First-principles data

Within HSE, the Mg-Be pair (Mg_C–Be_C) in cubic carbon (space group Fd-3m, #227) (charge +1, spin 1/2, about Cs symmetry, nucleus: Be with 6 C at 1.64 to 1.88 Å and 1 Mg at 1.91 Å, part of the defect, 3.51 Å from the atom with the most spin) is found to have a ⁹Be Fermi contact parameter of 0.16 MHz, a ⁹Be dipolar HFC constant A_dip (A∥ = A_iso + 2A_dip) of 0.27 MHz, a ⁹Be quadrupole coupling constant of 1.69 MHz, a η_EFG of 0.14, a local spin population from Voronoi analysis of 0.002 electrons and a p contribution to the site's PAW-sphere spin magnetisation of 0.002 electrons.
A Be substitutional on Ga in β-gallium oxide (charge 0, spin 1/2, on the Ga site with 4 O at a mean 1.84 Å, about Cs symmetry, nucleus: Be with 3 O at 1.60 to 1.65 Å, part of the defect, 1.98 Å from the atom with the most spin) was studied in HSE, where its ⁹Be Fermi contact parameter equals 2.07 MHz, its ⁹Be dipolar HFC constant A_dip (A∥ = A_iso + 2A_dip) equals -1.02 MHz, its ⁹Be quadrupole coupling constant equals 1.33 MHz, its η_EFG equals 0.10, its local spin population from Voronoi analysis equals -0.006 electrons and its s-projected spin magnetization within the atom's PAW sphere equals -0.001 electrons.